DFT results

With MACE-MPA-0 (machine-learned potential), we obtain for a (100)-oriented orthorhombic PdKH surface [Cmcm] (5.4 Å thick layer) a surface formation energy of 0.29 J/m2.